We ran RPBE//r2SCAN+rVV10 on the reaction Hf(C2H5)2* + 2 Cl* → Hf vacancy + HfCl2(C2H5)2(g) at a top Hf atom (originally bonded to 4 O and 3 Cl) on chlorinated m-HfO2(-111), Cl areal density 9.2 × 10¹⁴ cm⁻² (A = 1.31 nm² per surface cell) (remark: not checked against measurements; includes the strain of a crowded layer; may include a rearrangement of the surface) and found that its etch product desorption energy is -0.46 eV. When the reaction Al(HCOO)3* → Al vacancy + Al(HCOO)3(g) at a top Al atom (originally bonded to 3 F and 3 O) on fluorinated α-Al2O3 (0001) surface with an F coverage of 10.2 nm⁻² (rebuilt surface structure, A_cell = 1.37 nm²) is calculated with ωB97M-V//r2SCAN+rVV10 (remark: not checked against measurements; the starting site has a lower form; the surface has many rebuilt forms, and lower ones may exist), the etch product desorption energy is 5.68 eV. We ran HSE06-D3(BJ)//r2SCAN+rVV10 on the reaction Zr(CH3)* + 3 F* → ZrF3(CH3)(g) at the added Zr atom (originally bonded to 6 F) on β-ZrF4(100) with one added ZrF4 unit (1.54 nm² cell) (remark: not checked against measurements) and found that its etch product desorption energy is 1.65 eV. When the reaction Hf(NH3)2* + 4 F* → Hf vacancy + HfF4(NH3)2(g) at a top Hf atom (originally bonded to 6 F) on (100) HfF4 (A = 1.52 nm² per surface cell) is calculated with RPBE//r2SCAN+rVV10 (remark: not checked against measurements), the etch product desorption energy is 0.81 eV. We ran ωB97M-V//r2SCAN+rVV10 on the reaction AlBr* + 2 F* → Al vacancy + AlF2Br(g) at a top Al atom (originally bonded to 5 F) on non-crystalline AlF3 (A = 1.39 nm² per surface cell) (remark: not checked against measurements; one site of one small amorphous model) and found that its etch product desorption energy is 4.09 eV.